Task: estimate the r²SCAN result for KSrPO4 (potassium strontium phosphate) (Pnma) (remark: has imaginary modes).
Answer: most imaginary phonon frequency -45 cm-1, highest phonon frequency 1102 cm-1 and highest longitudinal phonon frequency at gamma 1101 cm-1

Q: What does r2SCAN+rVV10 give for γ-GeSe (P63mc) (at 300 K)?
A: The median speed (heat carriers along the best direction) is 1.7 km/s and the median lifetime (heat carriers along the best direction) is 12 ps.

Task: estimate the r2SCAN+rVV10 result for CdInSSb (R3m).
Answer: mean phonon frequency 139 cm-1, Debye temperature of the mean phonon frequency 267 K, widest phonon gap 37 cm-1, zero point energy 25.9 meV/atom and isochoric specific heat at 298 K 0.250 J/(g K)

Task: estimate the r²SCAN result for La3NS3 (Pnma).
Answer: rms displacement along one axis at 298 K (La) 0.087 Å, rms displacement along one axis at 298 K (N) 0.091 Å and rms displacement along one axis at 298 K (S) 0.099 Å

Q: What does r²SCAN give for Zn2BeO3 (Imm2)?
A: The rms displacement along one axis at 0 K (Zn) is 0.041 Å, the rms displacement along one axis at 0 K (Be) is 0.060 Å and the rms displacement along one axis at 0 K (O) is 0.051 Å.

Task: estimate the HSE06+SOC result for holes in As6Ca5Ga2 (Pbam).
Answer: Seebeck coefficient at 900 K (doping 1e+18 per cm³) 66 μV/K, Seebeck coefficient at 900 K (doping 1e+19 per cm³) 397 μV/K, Seebeck coefficient at 900 K (doping 1e+20 per cm³) 238 μV/K and Seebeck coefficient at 900 K (doping 1e+21 per cm³) 45 μV/K

Task: estimate the r2SCAN+rVV10 result for S2Se2Sn3 (C2/m).
Answer: mean phonon frequency (Sn) 105 cm-1, mean phonon frequency (Se) 137 cm-1 and mean phonon frequency (S) 228 cm-1

Task: estimate the r2SCAN+SOC result for holes in O10Sr4Ti3 (I4/mmm).
Answer: highest power factor over relaxation time (300 K) 19 ×10¹⁰ W/(m K² s), highest power factor over relaxation time (600 K) 34 ×10¹⁰ W/(m K² s) and highest power factor over relaxation time (900 K) 46 ×10¹⁰ W/(m K² s)

Task: estimate the r2SCAN+rVV10 result for In2GaAs3 (I-4m2) (remark: without LO-TO splitting).
Answer: highest zone-center phonon 248 cm⁻¹

Q: What does HSE06+SOC give for electrons in BaCdP2O7 (P-1)?
A: The highest power factor over relaxation time (300 K) is 3.2 ×10¹⁰ W/(m K² s), the highest power factor over relaxation time (600 K) is 9.1 ×10¹⁰ W/(m K² s) and the highest power factor over relaxation time (900 K) is 16 ×10¹⁰ W/(m K² s).

Q: What does r2SCAN+U give for RbCoF3 (Pm-3m)?
A: The calculated least direct gap is 3.91 eV.

Q: What does r2SCAN+rVV10 give for CrSbSe3 (chromium antimony triselenide) (Pnma)?
A: The highest phonon frequency is 282 cm-1, the mean phonon frequency is 154 cm-1, the Debye temperature of the mean phonon frequency is 295 K, the widest phonon gap is 0 cm-1, the zero point energy is 28.6 meV/atom and the isochoric specific heat at 298 K is 0.288 J/(g K).

Q: What does r2SCAN+SOC give for SSe3W2 (P-6m2) (remark: The undoped crystal's own electrons and holes change the coefficient by 10 μV/K or more up to 10¹⁸ per cm³ at 600 K and up to 10¹⁹ at 900 K, and the second set's often at heavier doping and lower temperature too. Those values, of which some even have their sign reversed, hang on the gap, and on giving electrons and holes the same relaxation time. r2SCAN usually makes a gap too narrow. HSE06 gives these bands a gap of 0.77 eV)?
A: The undoped carriers of each sign (300 K) is 6.8e+14 per cm³, the undoped carriers of each sign (600 K) is 3.6e+17 per cm³ and the undoped carriers of each sign (900 K) is 3.6e+18 per cm³.

Task: estimate the HSE result for CdCs3H5 (I4/mcm).
Answer: electronic permittivity 3.05, refractive index 1.75, birefringence 0.025, reflectance below the gap 0.074 and electronic polarisability 21.6 Å³ per formula unit

Task: estimate the r2SCAN and HSE06 result for Cu3Zn(OH)6Cl2 (R-3m).
Answer: electronic permittivity 3.22, ionic permittivity 3.84, refractive index 1.79, birefringence 0.023, reflectance below the gap 0.081 and electronic polarisability 19.2 Å³ per formula unit

Task: estimate the r2SCAN+rVV10 and r2SCAN result for Ge4S3Se (P-1).
Answer: strongest infrared line 222 cm-1, strongest infrared line's intensity 788 km/mol, total infrared intensity 3636 km/mol and highest polar longitudinal frequency 325 cm-1

Task: estimate the r2SCAN+SOC result for electrons in S5SbSe (P1).
Answer: highest power factor over relaxation time (300 K) 8.5 ×10¹⁰ W/(m K² s), highest power factor over relaxation time (600 K) 14 ×10¹⁰ W/(m K² s) and highest power factor over relaxation time (900 K) 15 ×10¹⁰ W/(m K² s)

Task: estimate the HSE06+SOC result for electrons in Ba2InLaO5 (Cmc21).
Answer: highest power factor over relaxation time (300 K) 2.6 ×10¹⁰ W/(m K² s), highest power factor over relaxation time (600 K) 7.2 ×10¹⁰ W/(m K² s) and highest power factor over relaxation time (900 K) 13 ×10¹⁰ W/(m K² s)

Q: What does r2SCAN+U give for BaYCo4O7 (Y-114) (Cmc21)?
A: The energy above hull is 9 meV/atom and the density is 5.34 g/cm³.

Task: estimate the HSE result for N2ScY (R-3m).
Answer: electronic permittivity 8.31, refractive index 2.88, birefringence 0.016, reflectance below the gap 0.235 and electronic polarisability 8.80 Å³ per formula unit

Task: estimate the r²SCAN result for BaCuF5 (Immm).
Answer: isochoric specific heat at 298 K 0.503 J/(g K)

Task: estimate the HSE06+SOC result for holes in PtS5Ta (Cmcm).
Answer: Seebeck coefficient at 600 K (doping 1e+18 per cm³) 3 μV/K, Seebeck coefficient at 600 K (doping 1e+19 per cm³) 3 μV/K, Seebeck coefficient at 600 K (doping 1e+20 per cm³) 4 μV/K and Seebeck coefficient at 600 K (doping 1e+21 per cm³) 11 μV/K

Q: What does r²SCAN give for Cu2MgSiSe3S (Cm)?
A: The elastic constant (C44) is 37.1 GPa, the elastic constant (C55) is 38.4 GPa, the elastic constant (C66) is 17.5 GPa, the elastic constant (C15) is -0.4 GPa, the elastic constant (C25) is -0.6 GPa and the elastic constant (C35) is -0.9 GPa.

Task: estimate the HSE result for Bi2F8Fe (C2/m).
Answer: electronic permittivity 2.85, refractive index 1.69, birefringence 0.029, reflectance below the gap 0.065 and electronic polarisability 14.6 Å³ per formula unit